Calculated properties

At the MACE-MPA-0+D3(BJ) (machine-learned potential) level, GaAl2P3 in I-4m2 (-1.2% uniaxial strain along [001]) shows an E_strain of 0.648 meV/atom and a uniaxial stress (+ tensile, − compressive) of -0.839 GPa. At the PET-OMat-S (machine-learned potential) level, tetragonal CuGeP2 in I-42d (ε_biax = +1% in the (001) plane) shows an E_strain of 0.987 meV/atom and a half-trace of the in-plane stress tensor (compression negative) of 0.830 GPa. According to r2SCAN meta-GGA, wurtzite aluminium arsenide (ε_[0001] = -1.2%, uniaxial) has an E_strain of 1.554 meV/atom and a uniaxial stress (+ tensile, − compressive) of -1.809 GPa. At the HSE06 hybrid DFT level, tetragonal Cu2Co2PtNi in P4/mmm (ε_biax = +1% in the (001) plane) (remark: doubtful) shows an E_strain of 0.680 meV/atom and a half-trace of the in-plane stress tensor (compression negative) of 0.730 GPa. At the DFT-LDA level, monoclinic RbSnInBr4Cl2 in C2 (ε_biax = -2.4% in the (001) plane) shows an E_strain of 2.677 meV/atom and a half-trace of the in-plane stress tensor (compression negative) of -0.484 GPa. At the SevenNet-0 (machine-learned potential) level, cubic strontium hexafluorogermanate (SrGeF6) in Fm-3m (ε_biax = -2.4% in the (111) plane) shows an E_strain of 2.635 meV/atom and a half-trace of the in-plane stress tensor (compression negative) of -0.919 GPa. At the DFT (PBEsol) level, chalcopyrite zinc tin antimonide (biaxially strained by +3.6% in the (001) plane, cell otherwise fixed) shows an E_strain of 23.98 meV/atom and a half-trace of the in-plane stress tensor (compression negative) of 3.185 GPa. At the r²SCAN+D4 level, 3C-carborundum (+2.25% shear deformation between [110] and [001]) shows an E_strain of 4.281 meV/atom and a tangential stress of 5.937 GPa. According to r2SCAN meta-GGA, tetragonal ScSbSe in P4/nmm (ε_[001] = +4.5%, uniaxial) (remark: doubtful) has an E_strain of 13.73 meV/atom. According to Tersoff (force field), zinc-blende SiGe (+4.5% shear deformation between [001] and [110]) has an E_strain of 9.336 meV/atom and a tangential stress of 3.114 GPa. At the r2SCAN meta-GGA level, orthorhombic Sr2CdAsSb in Cmc21 (ε_biax = +0.5% in the (010) plane) shows an E_strain of 0.401 meV/atom and a half-trace of the in-plane stress tensor (compression negative) of 0.405 GPa. At the MACE-MPA-0 (machine-learned potential) level, Ni3SnN in Pm-3m (+3% biaxial strain in the (111) plane, other dimensions held) shows an E_strain of 21.21 meV/atom and a half-trace of the in-plane stress tensor (compression negative) of 8.887 GPa.